Calculated properties

At the r2SCAN ΔSCF on r2SCAN+rVV10 geometries level, a surface Al atom (bonded to 6 Ru and 2 Al, and to W of the adsorbate; 0.3 Å below the adsorbate-free surface's top heavy atom) beside intact adsorbed WCl5 on bare RuAl(110) (coverage 1.00 per nm²) (remark: its lab check passed, but had no case like this; at best metastable, as a reacted form is lower) shows an initial-state part of the Al 2p3/2 shift (relative to the substrate's own line) of -0.12 eV.
According to r2SCAN ΔSCF on r2SCAN+rVV10 geometries, a surface Al atom (bonded to 6 Ni and 2 Al, and to Cl of the adsorbate; 0.2 Å above the adsorbate-free surface's top heavy atom; one of 4 alike) beside intact adsorbed WCl5 on bare, unpassivated (110) NiAl (coverage 1.08 per nm²) (remark: its lab check passed, but had no case like this) has an initial-state part of the Al 2p3/2 shift (relative to the substrate's own line) of 0.54 eV.
At the r2SCAN ΔSCF on r2SCAN+rVV10 geometries level, an Al atom (bonded to 3 C, and to N of the surface) of intact adsorbed AlEt3 on bare, unpassivated (100) TiN (coverage 0.86 per nm²) (remark: not checked against measurements) shows an initial-state part of the Al 2p3/2 shift (relative to Al bonded to 3 C in gaseous AlEt3, after adding the adsorbate-free surface's work function) of -0.52 eV.